Computed values

Calculations on CRuZr in P6̄2m (+1.2% biaxial strain in the (11-20) plane) with PBEsol yield a DOS within ~0.2 eV of E_F of 0.492 states/eV per atom.